First-principles data

Within PBEsol + defect scattering theory, the Al(Ta) defect in tantalum trialuminide [I4/mmm, tetragonal] (D022 structure) (remark: not checked against measurements; only the initial slope, as a whole at.% may add far less; may not be converged with the cell's size; spin-orbit coupling would change it) is found to have a direction-averaged residual resistivity per atomic percent in the dilute limit of 161 μΩ cm per at.%.